First-principles data

Compound	Symmetry	Case	Method	Result
trigonal LaYS3 (lanthanum yttrium sulfide)	P3m1	+2.4% [0001] uniaxial strain	PBE	cell parameter a 4.490 Å; length of lattice vector c 7.282 Å; volumetric mass density 4.233 g cm⁻³; average distance from each atom to its closest neighbor 2.800 Å; shortest S nearest-neighbour distance 2.676 Å; first-shell S bond distance (max.) 3.760 Å
tetragonal TaWC2	P4/mmm	(001)-plane biaxial strain: +0.75%	PBEsol	density of states within about 0.2 eV of the Fermi energy 0.399 states/eV per atom; average electron speed at the Fermi level 8.316 10⁵ m/s; mean in-plane stress σ∥ (positive = tensile) 6.723 GPa
rhombohedral Ag3Au3Sn2	R3m	-	PBE	enthalpy of formation -0.1 eV atom⁻¹
Mg4IBr7	Cm	-	PET-OMAD-S (machine-learned potential)	enthalpy of formation -1.5 eV atom⁻¹